Zn6As3BrCl2 (space group P31m) / r²SCAN+D3(BJ) / formation energy from the elements: -0.5 eV per atom
cadmium(II) sulfide (space group R3m) / revPBE+D3(BJ) (remark: doubtful: it includes the strain energy of another functional's geometry) / formation energy from the elements: -0.7 eV per atom [experimental value: CdS (α, wurtzite, P63mc): formation enthalpy = -34.5 kcal/mol (298 K)]
Co3NiSi4 (space group R3) / LAK (remark: doubtful: it includes the strain energy of another functional's geometry) / formation energy from the elements: -0.3 eV per atom
ordered Sn0.5Si0.25Ge0.25O2 (space group Pm) / DFT-LDA (remark: doubtful: it includes the strain energy of another functional's geometry) / formation energy from the elements: -2.2 eV per atom
MnCoNiPb (space group F-43m) / r2SCAN meta-GGA (remark: doubtful: it includes the strain energy of another functional's geometry) / formation energy from the elements: 0.1 eV per atom
Hf2TiNiSi4 (space group Pm) / DFT (PBEsol) (remark: doubtful: it includes the strain energy of another functional's geometry) / formation energy from the elements: -0.6 eV per atom
LaNO4 (space group I41/amd) / SevenNet-l3i5 (machine-learned potential) / formation energy from the elements: -1.5 eV per atom
GaAlN2 (space group P3m1), P3m1 order with 12% unlike pairs / SCAN (remark: doubtful: it includes the strain energy of another functional's geometry) / formation energy from the elements: -1.1 eV per atom
cubic lanthanum aluminum oxide (space group Pm-3m) / DFT (PBE) / formation energy from the elements: -3.2 eV per atom [experimental value: LaAlO3 (perovskite, R-3c): formation enthalpy = -1801.6 kJ/mol (298 K)]
hexagonal germanium oxide / DFT-LDA / formation energy from the elements: -1.9 eV per atom [experimental value: formation enthalpy = -551 kJ/mol (hexagonal, 298 K)]
NaLaSn2O6 (space group Imm2) / SevenNet-0 (machine-learned potential) / formation energy from the elements: -2.1 eV per atom
SnSi5C2Ge4 (space group Pm) / PW91 (remark: doubtful: it includes the strain energy of another functional's geometry) / formation energy from the elements: 0.3 eV per atom
Li4AgCuAs2 (space group R3m) / DFT-LDA (remark: doubtful: it includes the strain energy of another functional's geometry) / formation energy from the elements: -0.5 eV per atom
Ge7C (space group P3m1) / DFT (PBEsol) / formation energy from the elements: 0.3 eV per atom
SrCdRuO4 (space group I4mm) / MACE-MPA-0 (machine-learned potential) / formation energy from the elements: -1.6 eV per atom
CoTa2 (space group Fm-3m) / SevenNet-0 (machine-learned potential) / formation energy from the elements: 0.1 eV per atom